With DFT-HSE06, we obtain for an Al vacancy near the interface of pseudomorphic Al0.25Ga0.75N on GaN(0001) (4.2 Å into Al0.25Ga0.75N from interface 1, Ga-face (0001) GaN against Al0.25Ga0.75N, site bonded to 4 N) (remark: one site in one model; the defect moves or rebonds away from this site) a total spin moment in charge state +2 of 1 μB, a shortest N–N internuclear distance across the vacancy with defect charge q = +2 of 1.41 Å and a maximum Hirshfeld spin moment on a single atom (N), charge state +2 of 0.42 μB. Calculations on a nitrogen dangling bond with three Ga neighbours plus an added F atom, near the interface of SiO2 grown on the polar faces of GaN (depth 1.0 Å in the GaN, N-polar (000-1) face against SiO2, interface 2) with DFT-HSE06 (remark: one site in one model) yield a total spin moment in charge state 0 of 0.00 μB, a shortest bond length of the F atom, to N, charge state 0 of 1.426 Å and an IAO charge of the F atom, charge state 0 of -0.18 e. Calculations on a regular Si-Si bond with added H and F near the interface of Si4O5N2 on Si(001) (z = 1.0 Å into Si, with z = 0 at interface 1) with DFT-HSE06 (remark: one site in one model; its rebonding leaves an atom further out short of a bond; the defect moves or rebonds away from this site) yield a total spin moment in charge state +1 of 1 μB and a maximum Hirshfeld spin moment on a single atom (Si), charge state +1 of 0.47 μB. With DFT-HSE06, we obtain for O interstitial close to the Si(001)/HfO2 interface (0.6 Å into the Si from interface 2, the lower (001) face of Si against HfO2, bonded to 2 Si at charge 0, bonded to 1 Hf + 1 Si at charge -2) (remark: one site in one model; its rebonding leaves an atom further out short of a bond; its depth differs with its charge) a total spin moment in charge state -2 of 0.00 μB, a shortest bond length of the O atom, to Si, charge state -2 of 1.638 Å and an IAO charge of the O atom, charge state -2 of -0.86 e. With DFT-HSE06, we obtain for Ga on the As sublattice near the interface of an In0.5Ga0.5As film pseudomorphic to InP(001) (at a depth of 3.8 Å in the In0.5Ga0.5As from interface 1, with 2 Ga + 2 In as nearest neighbors) (remark: one site in one model) a total spin moment in charge state 0 of 0.00 μB, a d_min of the Ga atom (bond to Ga, q = 0) of 2.416 Å and an IAO charge of the Ga atom, charge state 0 of -0.17 e. With DFT-HSE06, we obtain for a C vacancy near the interface of SiO2 on the polar faces of 4H-SiC (model 3) (1.2 Å into the 4H-SiC from interface 1, the Si face, (0001), of 4H-SiC against SiO2, at a site bonded to 4 Si) (remark: one site in one model; the defect moves or rebonds away from this site) a total spin moment in charge state +1 of 1 μB, a shortest Si–Si internuclear distance across the vacancy with defect charge q = +1 of 3.24 Å and a maximum Hirshfeld spin moment on a single atom (Si), charge state +1 of 0.43 μB. Calculations on Ag atom occupying the N lattice site of a freestanding h-BN single layer with DFT-HSE06 (remark: such sites, shapes and spins missed their lab check) yield a total spin moment, charge state +2 of 0.0 μB, a d_NN(Ag–B), q = +2 of 2.27 Å, a q_Bader(Ag), charge state +2 of 0.15 e, a total spin moment, charge state +1 of 1 μB, a d_NN(Ag–B), q = +1 of 2.36 Å and a q_Bader(Ag), charge state +1 of -0.01 e. With DFT-HSE06, we obtain for oxygen vacancy with incorporated nitrogen near the interface between amorphous HfO2 and the amorphous SiO2 beneath it (z = 5.5 Å into amorphous HfO2, with z = 0 at interface 1) (remark: one site in one model; the defect moves or rebonds away from this site) a total spin moment in charge state +3 of 0.00 μB, a shortest bond length of the N atom, to O, charge state +3 of 1.406 Å and an IAO charge of the N atom, charge state +3 of -0.15 e. With DFT-HSE06, we obtain for a Ga vacancy with added 2 H near the interface of Al2O3 on GaN(0001) (depth 3.4 Å in the GaN, Ga-polar (0001) face against Al2O3, interface 1) (remark: one site in one model) a total spin moment in charge state -1 of 0.00 μB. Calculations on atomic silicon (one atom) on a freestanding monolayer h-BN nanosheet with a single B-site vacancy (at its landing spot on the sheet) with rev-vdW-DF2 on r²SCAN+rVV10 geometries yield a total m_spin of 1 μB. Calculations on the S_O defect near the amorphous HfO2/1L MoS2 interface (layer: amorphous HfO2, distance from interface 2: 1.4 Å, bonded atoms: 3 Hf) with HSE06+D3(BJ) (remark: one site in one model) yield a total spin moment in charge state +5 of 1 μB, a shortest bond length of the S atom, to O, charge state +5 of 1.495 Å, an IAO charge of the S atom, charge state +5 of 1.20 e and a maximum Hirshfeld spin moment on a single atom (S), charge state +5 of 0.38 μB. Calculations on near-interface oxygen vacancy in a-HfO2/a-Al2O3 (layer: amorphous HfO2, distance from interface 1: 3.0 Å, bonded atoms: 3 Hf) with DFT-HSE06 (remark: one site in one model) yield a total spin moment in charge state +2 of 0.00 μB and a shortest Hf–Hf internuclear distance across the vacancy with defect charge q = +2 of 3.45 Å. With DFT-HSE06, we obtain for Al on Sn's site in free-standing monolayer SnSe (puckered) (remark: such sites, shapes and spins missed their lab check) a total spin moment, charge state -1 of 0.0 μB, a d_NN(Al–Se), q = -1 of 2.38 Å and a q_Bader(Al), charge state -1 of 2.19 e. With DFT-HSE06, we obtain for a regular Si atom (as a self-trapping site) near the interface of HfO2/SiO2 on Si0.75Ge0.25(001) strained to Si (in amorphous HfO2, 0.2 Å from the first SiO2/HfO2 interface (interface 2), site coordinated by 4 O) (remark: one site in one model) a total spin moment in charge state 0 of 0.00 μB. Calculations on an O vacancy with 2 H atoms added near the interface between HfO2 and GaN(0001) (amorphous HfO2 on GaN(0001) (Ga face), interface no. 1, 0.8 Å from the interface into the HfO2) with DFT-HSE06 (remark: one site in one model) yield a total spin moment in charge state 0 of 0.00 μB. With HSE06+D3(BJ), we obtain for an O dangling bond (backed by three Hf) with added H near the interface of amorphous HfO2 on monolayer WS2 (1.9 Å into the amorphous HfO2 from interface 1) (remark: one site in one model) a total spin moment in charge state 0 of 0.00 μB. Calculations on the oxygen interstitial (O_i) in the vicinity of the monolayer MoS2/a-Al2O3 interface (2.1 Å from interface 1 inside amorphous Al2O3, coordinated by 1 Al + 1 O in the +2 charge state and by 2 Al + 1 H in the -2 state) with HSE06+D3(BJ) (remark: one site in one model; its depth differs with its charge) yield a total spin moment in charge state +1 of 1 μB, a d_min of the O atom (bond to O, q = +1) of 1.336 Å, an IAO charge of the O atom, charge state +1 of -0.09 e and a maximum Hirshfeld spin moment on a single atom (O), charge state +1 of 0.70 μB. Calculations on interstitial O near the interface of amorphous HfO2 on amorphous InGaZnO4 (3.8 Å into the amorphous HfO2 from interface 1, bonded to 3 Hf at charge +2, bonded to 1 Ga + 2 Hf + 1 In at charge -2) with DFT-HSE06 (remark: one site in one model; its depth differs with its charge) yield a total spin moment in charge state -2 of 0.00 μB, a shortest bond length of the O atom, to Ga, charge state -2 of 1.942 Å and an IAO charge of the O atom, charge state -2 of -0.82 e. Calculations on Al replacing one Ge atom in isolated 1L puckered GeSe with DFT-HSE06 (remark: such sites, shapes and spins missed their lab check) yield a total spin moment, charge state +1 of 0.0 μB, a d_NN(Al–Se), q = +1 of 2.39 Å, a q_Bader(Al), charge state +1 of 2.19 e, a total spin moment, charge state 0 of 1 μB, a d_NN(Al–Se), q = 0 of 2.36 Å and a q_Bader(Al), charge state 0 of 2.19 e. With DFT-HSE06, we obtain for a P vacancy near the HfO2/In-terminated InP(001) interface (4.9 Å into the InP from interface 2, the lower cation-terminated (001) face of InP against HfO2, at a site bonded to 4 In) (remark: one site in one model) a total spin moment in charge state -1 of 0.00 μB and a shortest In–In internuclear distance across the vacancy with defect charge q = -1 of 3.05 Å. With DFT-HSE06, we obtain for interstitial O near the interface of Al2O3 on cation-terminated In0.5Ga0.5As(001) (0.7 Å into the In0.5Ga0.5As from interface 2, the lower cation-terminated (001) face of In0.5Ga0.5As against Al2O3, bonded to 1 Al + 1 Ga + 1 In at charge 0, bonded to 1 Al + 1 Ga at charge -2) (remark: one site in one model; the defect moves or rebonds away from this site) a total spin moment in charge state -1 of 1 μB, a shortest bond length of the O atom, to Al, charge state -1 of 1.762 Å, an IAO charge of the O atom, charge state -1 of -0.84 e and a maximum Hirshfeld spin moment on a single atom (In), charge state -1 of 0.32 μB. Calculations on N3≡Ga• + SH near the polar-face Si3N4/GaN interface (depth 0.6 Å in the GaN, Ga-polar (0001) face against Si3N4, interface 1) with DFT-HSE06 (remark: one site in one model) yield a total spin moment in charge state 0 of 0.00 μB. With DFT-HSE06, we obtain for Cl_Se–V_Se complex with both defects in the same Se plane of free-standing monolayer 2H-MoSe2 (remark: such sites, shapes and spins missed their lab check) a total spin moment, charge state +1 of 0.0 μB, a d_NN(Cl–Mo), q = +1 of 2.42 Å, a q_Bader(Cl), charge state +1 of -0.56 e, a d_NN(Cl–Mo), q = 0 of 2.44 Å, a q_Bader(Cl), charge state 0 of -0.58 e and a total spin moment, charge state -1 of 2 μB. Calculations on a Ge vacancy near the interface between SiO2 and relaxed Si0.25Ge0.75(001) (at a depth of 3.3 Å in the Si0.25Ge0.75 from interface 2, with 3 Ge + 1 Si as nearest neighbors) with DFT-HSE06 (remark: one site in one model) yield a total spin moment in charge state -3 of 1 μB, a shortest Ge–Ge internuclear distance across the vacancy with defect charge q = -3 of 2.96 Å and a maximum Hirshfeld spin moment on a single atom (Ge), charge state -3 of 0.18 μB. With DFT-HSE06, we obtain for interstitial H near the interface of SiO2 on the polar faces of Al0.25Ga0.75N (2.4 Å into the amorphous SiO2 from interface 1, the metal face, (0001), of Al0.25Ga0.75N against SiO2, bonded to 1 O at charge +1, bonded to 1 Al + 1 Si at charge -1) (remark: one site in one model; the H stays a proton, with its electrons on the stack's own atoms) a total spin moment in charge state 0 of 1 μB, a shortest bond length of the H atom, to O, charge state 0 of 0.965 Å, an IAO charge of the H atom, charge state 0 of 0.41 e and a maximum Hirshfeld spin moment on a single atom (Ga), charge state 0 of 0.45 μB. Calculations on a V_O + SH complex near the a-SiO2/a-InGaZnO4 interface (z = 1.3 Å into amorphous InGaZnO4, with z = 0 at interface 1) with DFT-HSE06 (remark: one site in one model; the passivant doesn't stay bonded at the defect) yield a total spin moment in charge state +3 of 0.00 μB. Calculations on one Ne atom on free-standing graphene with a trivacancy (at the TS for diffusion through the layer) with rev-vdW-DF2 on r²SCAN+rVV10 geometries (remark: the spin state depends on the k-mesh) yield a total m_spin of 0.96 μB. Calculations on arsenic atom replacing tin in a free-standing 1T-SnSe2 monolayer with DFT-HSE06 (remark: such sites, shapes and spins missed their lab check) yield a total spin moment, charge state -1 of 0.0 μB, a d_NN(As–Se), q = -1 of 2.70 Å and a q_Bader(As), charge state -1 of 0.74 e. With DFT-HSE06, we obtain for a silicon dangling bond bonded to three N with Sb substituted for the silicon atom, near the interface of Si3N4 on the polar faces of Al0.25Ga0.75N (amorphous Si3N4 on Al0.25Ga0.75N(000-1) (N face), interface no. 2, 5.1 Å from the interface into the Si3N4) (remark: one site in one model) a total spin moment in charge state -2 of 0.00 μB, a shortest bond length of the Sb atom, to N, charge state -2 of 2.104 Å and an IAO charge of the Sb atom, charge state -2 of 0.61 e. With DFT-HSE06, we obtain for iron atom replacing platinum in a free-standing 1T-PtS2 monolayer (remark: such sites, shapes and spins missed their lab check) a total spin moment, charge state +1 of 3 μB, a d_NN(Fe–S), q = +1 of 2.35 Å, a q_Bader(Fe), charge state +1 of 1.26 e, a total spin moment, charge state 0 of 2 μB, a d_NN(Fe–S), q = 0 of 2.34 Å and a q_Bader(Fe), charge state 0 of 1.13 e. With RPBE-D3(0) on r²SCAN+rVV10 geometries, we obtain for one H atom on free-standing monolayer h-BN with a vacancy cluster of one N and its three nearest neighbours (at its landing spot on the sheet) (remark: bonds of the sheet break open) a total m_spin of 1 μB. With DFT-HSE06, we obtain for B interstitial within a freestanding 1T-PtSe2 monolayer (remark: such sites, shapes and spins missed their lab check) a total spin moment, charge state +1 of 0.0 μB, a d_NN(B–Se), q = +1 of 2.06 Å, a q_Bader(B), charge state +1 of 0.84 e, a total spin moment, charge state 0 of 1 μB, a d_NN(B–Pt), q = 0 of 2.05 Å and a q_Bader(B), charge state 0 of 0.88 e.